Crystal & Case & Method & Remark & Result \\
\hline
α-cristobalite SiO2(101) with 4.9 single silanols per nm² & reaction O-Sc(C5H5)2* + O3 → O-Sc(C5H5)(C5H5O3)* (oxidant's insertion; following O-H* + ScCp3 → O-Sc(C5H5)2* + CpH; the grafted Sc is bonded to one O and one OH of the surface), 1.63 nm² cell & HSE06-D3(BJ)//r2SCAN+rVV10 & not checked against measurements; its electronic state is in doubt; one determinant describes ozone poorly & activation energy from the adsorbed state 0.21 eV \\
otherwise H-covered Ge(001)-2×1 & reaction PCl3(g) → PCl2* + Cl* (dissociative adsorption) at the two atoms of one dimer (bare Ge and bare Ge), 2.56 nm² cell & r2SCAN+rVV10 & this method missed its lab check on barriers; a higher saddle may lie on the way & activation energy from the adsorbed state 0.63 eV; ΔE$_{TS}$ with reactants at infinite separation as reference -0.28 eV; reverse barrier 2.08 eV; overall activation energy, largest rise from any state to a later one 0.63 eV \\
H/InN(0001), with the reaction site excluded from the H coverage & reaction GaCl3(g) + NH2* → NH(GaCl2)* + HCl(g) (exchange with a surface group; the two bonds swap partners) at a surface In atom, 3/4 ML H, with an H-terminated In neighbour, 1.30 nm² supercell & rev-vdW-DF2//r2SCAN+rVV10 & not checked against measurements; other bonds change too; the saddle may be that of another motion; the surface rearranged as it relaxed & activation barrier relative to an intermediate 2.49 eV; ΔE$_{TS}$ with reactants at infinite separation as reference -0.25 eV; reverse activation energy from an intermediate 1.22 eV; overall activation energy, largest rise from any state to a later one, with desorption included 2.65 eV \\
GaN(10$\bar{1}$0) surface passivated with one fluorine atom on every top-layer gallium and one hydrogen atom on every top-layer nitrogen & etch step *GaF + HCl(g) → *GaF-Cl + H (on 1 N) (HCl splitting its H-Cl bond), 0.99 nm² surface cell & HSE06-D3(BJ)//r2SCAN+rVV10 & not checked against measurements & activation energy from the adsorbed state 2.62 eV; saddle-point energy relative to the separated-reactant asymptote 2.16 eV; reverse barrier 1.74 eV \\
β-Si3N4(0001) with 6.0 OH and 6.0 NH per nm² & etch step (*N)2(*NH)Si(OH) + HF(g) + NH3(g) → (*N)2(*NH)SiF + H2O(g) + NH3(g) (HF replacing OH, with NH3 as the proton's relay), 1.50 nm² cell & r2SCAN+rVV10 & this method missed its lab check on barriers; a higher saddle may lie on the way; a lower path may exist; a proton is already shared or passed in the adsorbed state; the saddle covers only a later part of the step; the surface is metastable, as it has a lower form & activation energy from the adsorbed state 1.49 eV \\
Si(100)-2×1 saturated with coadsorbed OH and H (one pair per dimer, all OH on one side of the row) & reaction O-H* + Ti(NMe2)4 → O-Ti(NMe2)3* + HNMe2 (first ligand exchange), 1.18 nm² supercell & rev-vdW-DF2//r2SCAN+rVV10 & r2SCAN+rVV10 missed its lab check on barriers & activation energy from the adsorbed state 0.00 eV; saddle-point energy relative to the reactant asymptote -0.92 eV; reverse activation barrier E$_a$,r with respect to the adsorbed products 1.03 eV; overall activation energy (maximum energy increase from any state to any later state, including desorption) 0.59 eV \\
Ru(10-10) with 1.1 F per nm² on its terrace & etch step *RuF3 + *F → RuF4(g) (the Ru is an adatom, and takes F from the terrace), 0.92 nm² cell & RPBE//r2SCAN+rVV10 & not checked against measurements; a higher saddle may lie on the way; its electronic state is in doubt; r2SCAN+rVV10's magnetism here may be an artefact; the initial surface has a lower form & activation energy 0.14 eV \\
Ge(001)-(2×1)-H surface & reaction H* + H* → H2(g) (recombinative desorption) at neighbouring atoms of two dimers in one row (Ge-H and Si-H), 2.56 nm² surface cell & r2SCAN+rVV10 & this method missed its lab check on barriers & activation energy 1.99 eV; E$_b$,rev referenced to the adsorbed products 0.05 eV; overall activation energy, largest rise from any state to a later one, with desorption included 1.99 eV \\